formula; system; method; remark; C 1s binding energy (referenced to the vacuum level of the adsorbate-free surface, calibrated to one measured line) [eV]
α-cristobalite SiO2(101) with 4.9 single silanols per nm²; "C atom (in C13H17HfO; bonded to 3 C and Hf; one of 2 alike) of the adsorbed product of the step O-H* + Hf(MeCp)2Me(OMe) → O-Hf(MeCp)2(OMe)* + CH4, coverage 0.61 per nm²"; r2SCAN ΔSCF on r2SCAN+rVV10 geometries; "its lab check passed, but had no case like this; the product may have lower forms"; 290.26